[DFT-PBEsol] BaSrAu4, (100) film, about 7 Å thick ({11-20} on the underlying hexagonal axes), with Ag for the outermost Au: average nearest-neighbour interatomic distance = 2.921 Å, thickness between the outermost atoms = 4.823 Å, substituent–host NN distance in the slab = 2.799 Å